Compound & Space group & Method & Calculated smallest direct gap [eV] & Hole mass (harmonic mean over directions) [m_e] \\
\hline
PbZn$_3$S$_2$Se$_2$ & Pm & HISS & 3.023 & 0.656 \\